First-principles data

formula, space group, system, functional, remark, result
MgAu2Ga, "P63/mmc, #194", "(10-10) slab, film 7.6 angstroms in thickness", r2SCAN, -, γ_surf 1.21 J/m2
VIr3, Pm-3m, "(311) surface, 5.7 Å film", r2SCAN, -, mean nearest-neighbour (NN) spacing 2.548 angstrom; vertical distance between the film's topmost and bottommost nuclei 4.362 angstrom; shortest interatomic distance 2.457 angstrom
Sc2Mn2Ga2C, "C2/m, #12", "(100) slab, film 8.7 angstroms in thickness", HSE06, doubtful, vacuum work function 3.96 eV
In2Ga2PSb3, "Amm2, #38", -, PBEsol, -, "polycrystalline shear modulus in the Voigt-Reuss-Hill approximation 24.97 GPa; E_Hill 64.37 GPa; VRH Poisson's ratio 0.289; hardness (Vickers, empirical estimate) 3.770 GPa; longitudinal acoustic velocity (polycrystalline average) 3.930 km s⁻¹; polycrystalline transverse sound velocity 2.142 km s⁻¹"